DFT results

ordered BaZr$_{0.5}$Ti$_{0.5}$O$_3$ (space group P4/mmm, #123), ε$_{biax}$ = -1% in the (001) plane
functional: DFT-PBE
out-of-plane strain ε$_⊥$ for the (001) orientation: 0.658 %